* tetragonal Nb2Si3As (P4mm), spin-orbit: if heavy: r2SCAN phonon-limited electrical resistivity at 300 K in the lowest-resistivity direction 15.44 μΩ-cm, resistivity anisotropy ρ_max/ρ_min 5.59, phonon-limited resistivity at 77 K from the Ziman formula (r2SCAN, including any spin-orbit correction) 1.80 μΩ-cm, r2SCAN phonon-limited temperature coefficient of resistivity α at 300 K with any correction for spin-orbit coupling 0.408 % per K, r2SCAN Drude scattering time τ of electrons at 300 K, including any SOC correction 21.5 fs, r2SCAN plasma energy including any spin-orbit correction 3.27 eV
* rhombohedral CsK8Br (R3m): PBEsol phonon-limited electrical resistivity at 300 K in the lowest-resistivity direction 7.68 μΩ-cm, resistivity anisotropy ρ_max/ρ_min 14.57, Ziman resistivity ρ_e-ph at T = 77 K 2.63 μΩ-cm, relative temperature coefficient of the electron-phonon resistivity, d(ln ρ)/dT, at 300 K 0.337 % per K, electron mean free time in the Drude model at 300 K 41.8 fs, PBEsol plasma energy 3.24 eV
* hexagonal Ir6Sn5Bi (P-62m): r2SCAN phonon-limited electrical resistivity at 300 K in the lowest-resistivity direction 11.23 μΩ-cm, resistivity anisotropy ρ_max/ρ_min 1.64, phonon-limited resistivity at 77 K from the Ziman formula (r2SCAN) 2.64 μΩ-cm, phonon-limited (1/ρ)(dρ/dT) at T = 300 K from r2SCAN 0.346 % per K, Drude relaxation time at 300 K (r2SCAN) 12.0 fs, ħω_p (r²SCAN) 5.62 eV
* hexagonal Ni6Si2B (P-62m): PBEsol phonon-limited electrical resistivity at 300 K in the lowest-resistivity direction 15.19 μΩ-cm, resistivity anisotropy ρ_max/ρ_min 2.08, Ziman resistivity ρ_e-ph at T = 77 K 3.85 μΩ-cm, relative temperature coefficient of the electron-phonon resistivity, d(ln ρ)/dT, at 300 K 0.370 % per K, electron mean free time in the Drude model at 300 K 12.0 fs, PBEsol plasma energy 4.19 eV
* Nb3TcSi8 (C222), spin-orbit: if heavy: r2SCAN phonon-limited electrical resistivity at 300 K in the lowest-resistivity direction 135.62 μΩ-cm, resistivity anisotropy ρ_max/ρ_min 1.02, phonon-limited resistivity at 77 K from the Ziman formula (r2SCAN, including any spin-orbit correction) 15.54 μΩ-cm, r2SCAN phonon-limited temperature coefficient of resistivity α at 300 K with any correction for spin-orbit coupling 0.390 % per K, r2SCAN Drude scattering time τ of electrons at 300 K, including any SOC correction 9.1 fs, r2SCAN plasma energy including any spin-orbit correction 1.98 eV
* hexagonal Ti3GeN2 (P6_3/mmc): r2SCAN phonon-limited electrical resistivity at 300 K in the lowest-resistivity direction 41.05 μΩ-cm
* ScSe (P63/mmc): PBEsol phonon-limited electrical resistivity at 300 K in the lowest-resistivity direction 44.04 μΩ-cm, resistivity anisotropy ρ_max/ρ_min 2.01, Ziman resistivity ρ_e-ph at T = 77 K 7.15 μΩ-cm, relative temperature coefficient of the electron-phonon resistivity, d(ln ρ)/dT, at 300 K 0.371 % per K, electron mean free time in the Drude model at 300 K 14.9 fs, PBEsol plasma energy 2.49 eV
* CuAu-type NiPt: PBEsol phonon-limited electrical resistivity at 300 K in the lowest-resistivity direction 4.18 μΩ-cm, mean spin polarization of the phonon-limited electrical conductivity 56 %, magnitude of the average transport spin polarization (electron–phonon scattering only) 56 %, maximum spin polarization of the phonon-limited current over all directions 58 %
* Fe2Ga (I4/mmm): PBEsol phonon-limited electrical resistivity at 300 K in the lowest-resistivity direction 8.33 μΩ-cm, mean spin polarization of the phonon-limited electrical conductivity 87 %, magnitude of the average transport spin polarization (electron–phonon scattering only) 87 %, maximum spin polarization of the phonon-limited current over all directions 88 %
* orthorhombic CsIn2SbAs (Pmmn): PBEsol phonon-limited electrical resistivity at 300 K in the lowest-resistivity direction 20.23 μΩ-cm, resistivity anisotropy ρ_max/ρ_min 57.35, Ziman resistivity ρ_e-ph at T = 77 K 9.25 μΩ-cm, relative temperature coefficient of the electron-phonon resistivity, d(ln ρ)/dT, at 300 K 0.340 % per K, electron mean free time in the Drude model at 300 K 9.4 fs, PBEsol plasma energy 3.56 eV
* orthorhombic LuNi2CuZn2 (Cmmm): PBEsol phonon-limited electrical resistivity at 300 K in the lowest-resistivity direction 6.68 μΩ-cm, resistivity anisotropy ρ_max/ρ_min 1.81, Ziman resistivity ρ_e-ph at T = 77 K 1.59 μΩ-cm, relative temperature coefficient of the electron-phonon resistivity, d(ln ρ)/dT, at 300 K 0.357 % per K, electron mean free time in the Drude model at 300 K 16.9 fs, PBEsol plasma energy 5.57 eV
* ZrSiSe (P4/nmm): PBEsol phonon-limited electrical resistivity at 300 K in the lowest-resistivity direction 16.29 μΩ-cm, resistivity anisotropy ρ_max/ρ_min 3.14, Ziman resistivity ρ_e-ph at T = 77 K 2.14 μΩ-cm, relative temperature coefficient of the electron-phonon resistivity, d(ln ρ)/dT, at 300 K 0.399 % per K, electron mean free time in the Drude model at 300 K 37.8 fs, PBEsol plasma energy 2.48 eV
* hexagonal Mg2InB2 (P6_3/mmc), spin-orbit: if heavy: r2SCAN phonon-limited electrical resistivity at 300 K in the lowest-resistivity direction 8.73 μΩ-cm, resistivity anisotropy ρ_max/ρ_min 5.09, phonon-limited resistivity at 77 K from the Ziman formula (r2SCAN, including any spin-orbit correction) 2.12 μΩ-cm, r2SCAN phonon-limited temperature coefficient of resistivity α at 300 K with any correction for spin-orbit coupling 0.384 % per K, r2SCAN Drude scattering time τ of electrons at 300 K, including any SOC correction 11.4 fs, r2SCAN plasma energy including any spin-orbit correction 5.99 eV
* MoN (P-6m2): PBEsol phonon-limited electrical resistivity at 300 K in the lowest-resistivity direction 14.48 μΩ-cm, resistivity anisotropy ρ_max/ρ_min 5.12, Ziman resistivity ρ_e-ph at T = 77 K 1.77 μΩ-cm, relative temperature coefficient of the electron-phonon resistivity, d(ln ρ)/dT, at 300 K 0.429 % per K, electron mean free time in the Drude model at 300 K 6.5 fs, PBEsol plasma energy 6.15 eV
* rhombohedral CaYC (R3m), spin-orbit: if heavy: r2SCAN phonon-limited electrical resistivity at 300 K in the lowest-resistivity direction 18.26 μΩ-cm, resistivity anisotropy ρ_max/ρ_min 8.77, phonon-limited resistivity at 77 K from the Ziman formula (r2SCAN, including any spin-orbit correction) 2.77 μΩ-cm, r2SCAN phonon-limited temperature coefficient of resistivity α at 300 K with any correction for spin-orbit coupling 0.408 % per K, r2SCAN Drude scattering time τ of electrons at 300 K, including any SOC correction 33.1 fs, r2SCAN plasma energy including any spin-orbit correction 2.39 eV
* C49 titanium disilicide (Cmcm), spin-orbit: if heavy: r2SCAN phonon-limited electrical resistivity at 300 K in the lowest-resistivity direction 13.06 μΩ-cm, resistivity anisotropy ρ_max/ρ_min 2.85, phonon-limited resistivity at 77 K from the Ziman formula (r2SCAN, including any spin-orbit correction) 1.02 μΩ-cm, r2SCAN phonon-limited temperature coefficient of resistivity α at 300 K with any correction for spin-orbit coupling 0.438 % per K, r2SCAN Drude scattering time τ of electrons at 300 K, including any SOC correction 26.1 fs, r2SCAN plasma energy including any spin-orbit correction 3.32 eV